First-principles data

1. non-crystalline Ti60Si15N25, formed by rapid cooling of the melt: PBEsol (remark: a learned potential made the glass) representative Si-to-nearest-Si distance 2.66 Å, typical distance from Si to its nearest N neighbor 3.23 Å, typical distance from Si to its nearest Ti neighbor 2.52 Å, representative N-to-nearest-N distance 2.74 Å, typical distance from N to its nearest Ti neighbor 1.99 Å, representative Ti-to-nearest-Ti distance 2.71 Å